## intermetallic Ru$_2$Pt$_3$ in R$\bar{3}$m, ε$_{biax}$ = +1.6% in the (0001) plane
DFT (PBEsol) results
remark: without LO-TO splitting
highest phonon wavenumber at q = 0 (without LO–TO splitting): 265 cm⁻¹